* ZnO (zinc oxide), defect pair of a substitutional nitrogen impurity at the oxygen site and a substitutional nitrogen impurity at the oxygen site (N_O–N_O), charge +1, spin 1/2, about C1 symmetry, nucleus: Zn with 3 O at 1.92 to 1.93 Å and 1 N at 2.16 Å, 2.16 Å from the atom with the most spin: HSE06 (remark: this charge is never the stable one; the isotropic part lacks core polarization) ⁶⁷Zn Fermi contact parameter a 11.3 MHz, Zn-67 anisotropic HFCC A_dip (A∥ = A_iso + 2A_dip) 1.95 MHz
* InGaZnO4 [P2/m], Si on Ga's site next to Zn on Ga's site, Ga and Zn ordered in rows, charge +1, spin 1/2, about C1 symmetry, nucleus: Zn with 4 O at 1.94 to 1.99 Å, 2.5 Å from the atom with the most spin: DD-PBE0 on HSE06 geometries (remark: the isotropic part lacks core polarization) ⁶⁷Zn Fermi contact parameter a -20.0 MHz, Zn-67 anisotropic HFCC A_dip (A∥ = A_iso + 2A_dip) 2.38 MHz